Computed values

At the r²SCAN on r²SCAN+rVV10 geometries level, an unsupported (0001) nanosheet of 2 cation layers taken from the wurtzite polymorph of AlN (P6_3mc) (2×2 surface unit cell (33 Å²) with 3 each of OH⁻ and H⁺ adsorbed on the positive and negative sides, respectively) (remark: not checked against measurements; it may have no barrier to the lower form; sensitive to the arrangement of H; only metastable) shows a vacuum level at the polarization's positive face minus that at its negative face of 2.14 eV. According to r²SCAN on r²SCAN+rVV10 geometries, a freestanding HfO2 membrane with (111) faces and 5 cation layers, derived from the polar oIII polymorph (Pca2_1) (polarization along c, +P face with 1 extra O²⁻ and −P face short of 1 O²⁻, per 45 Å² surface cell) (remark: not checked against measurements) has a vacuum level at the polarization's positive face minus that at its negative face of 0.42 eV.